First-principles data

* YAgZn (P-6m2, no. 187): PET-OMAD-S (machine-learned potential) bulk modulus K 70 GPa